Simulation summary

At the BEEF-vdW level, a fluorine-for-sulfur substitution in 2H-NbS2 (substituted fraction x = 1/16) (remark: doubtful: the cells may differ in a second way, such as a distortion that only some of them made, so their differences needn't come from the stated change) shows a N(E) within ~0.4 eV of EF of 0.627 states/eV per atom.

At the PBEsol level, Mg4Sn3 in Immm shows an atomic volume of 23 Å³/atom.

At the PBEsol level, AcLaS4 in Cm shows a hole eff. mass (directional harmonic avg.) of 0.669 mₑ, a Voigt–Reuss–Hill shear modulus of 24.27 GPa, a Hill-averaged Young's modulus of 64.79 GPa, a ν (Hill average) of 0.335 and an aggregate compressional wave velocity VP of 4.309 km/s.

According to r2SCAN, MgAg2AsS4 in I-4 has a N(E) within ~0.4 eV of EF of 0.308 states/eV per atom.